## Cd3S2Se (Immm)
HSE06 results
remark: doubtful: it includes the strain energy of another functional's geometry
formation energy per atom: -0.60 eV atom⁻¹

## PtNiTi2Ge2 (P-4m2, tetragonal)
PET-OMAD-S (machine-learned potential) results
transverse sound velocity vt of the polycrystalline aggregate: 2.934 km s⁻¹
θD from elastic constants: 387.0 K